First-principles data

C12H20N2O (space group #4) | r2SCAN+rVV10 | average Bader volume of C 9.5 Å3 | average Bader volume of H 6.1 Å3 | average Bader volume of O 14.7 Å3 | average Bader volume of N 12.5 Å3
Cd2Ge7O16 (space group #117) | r2SCAN | average Bader volume of Cd 14.8 Å3 | average Bader volume of Ge 7.0 Å3 | average Bader volume of O 13.6 Å3
ordered Ag2Te0.5Se0.5 (space group #38) | r2SCAN | average Bader volume of Ag 20.7 Å3 | average Bader volume of Te 29.6 Å3 | average Bader volume of Se 24.4 Å3
Ca5Rh2Au2 (space group Cmce) | r2SCAN | average Bader volume of Ca 14.7 Å3 | average Bader volume of Rh 34.7 Å3 | average Bader volume of Au 39.8 Å3
scandium chromium sulfide Sc3CrS6 (space group #148) | r2SCAN | average Bader volume of Sc 10.1 Å3 | average Bader volume of Cr 9.8 Å3 | average Bader volume of S 27.0 Å3
Sr2MgPt4Al3 intermetallic (space group #115) | r2SCAN | average Bader volume of Sr 18.0 Å3 | average Bader volume of Mg 6.3 Å3 | average Bader volume of Pt 33.6 Å3 | average Bader volume of Al 8.2 Å3
CrFe3Rh12 intermetallic (space group #123) | r2SCAN | average Bader volume of Cr 9.5 Å3 | average Bader volume of Fe 9.9 Å3 | average Bader volume of Rh 14.7 Å3
vanadium selenide V2Se3 (space group #12) | r2SCAN+rVV10 | average Bader volume of V 10.5 Å3 | average Bader volume of Se 26.7 Å3